DFT results

- BiMgSiF9 [R3c]: rev-vdW-DF2 formation energy -3.08 eV/atom
- Fe5Co3 [Im-3m]: r2SCAN meta-GGA formation energy -0.18 eV/atom
- ZnBeS2 [P-4m2]: r2SCAN+rVV10 formation energy -1.07 eV/atom
- OsB [P-6m2]: DFT (PBEsol) formation energy -0.26 eV/atom
- LiSiAsO5 [P321]: r2SCAN meta-GGA formation energy -2.08 eV/atom
- NaSrHgBi [P4/nmm]: r2SCAN+rVV10 formation energy -0.69 eV/atom
- Ba2MgF6 [P-3m1]: r2SCAN0 formation energy -4.16 eV/atom
- CaPd3O6 [Cmmm]: r2SCAN meta-GGA formation energy -1.16 eV/atom
- beta-LiGaO2: r2SCAN+U formation energy -2.29 eV/atom
- Mg6ZrS8 [Fm-3m]: HSE06 hybrid DFT formation energy -1.60 eV/atom
- Cu2HgO4 [I4_1/amd]: r2SCAN+U formation energy -0.50 eV/atom
- Nd3Sc2Al3O12 [Ia-3d]: r2SCAN meta-GGA formation energy -3.64 eV/atom
- Li2ZnGa2O5 [Cm]: HSE06 hybrid DFT formation energy -1.96 eV/atom
- Be3AlN3 [P6_3/mmc]: HSE06 hybrid DFT formation energy -1.19 eV/atom
- LiY3MgAs4 [R3m]: r2SCAN+rVV10 formation energy -1.49 eV/atom
- LuPtSn [F-43m]: DFT-LDA formation energy -1.04 eV/atom
- NbBSe [P-3m1]: r2SCAN meta-GGA formation energy -0.92 eV/atom
- MgZr(BO3)2 [R-3]: r2SCAN meta-GGA formation energy -3.04 eV/atom
- Sc2Hf5N7 [I4/mmm]: r2SCAN meta-GGA formation energy -2.03 eV/atom
- La2MgO4 [Pbam]: r2SCAN meta-GGA formation energy -3.29 eV/atom
- Ba2In5Sn12 [Fd-3m]: r2SCAN meta-GGA formation energy -0.19 eV/atom
- Zr3N12Te4 [P4/nbm], nonmagnetic calculation: r2SCAN meta-GGA formation energy 0.14 eV/atom
- InTaN2 [I-42d]: r2SCAN+rVV10 formation energy -0.57 eV/atom
- ordered Cs0.5Rb0.5LaSiO4 [P2_1]: r2SCAN meta-GGA formation energy -3.11 eV/atom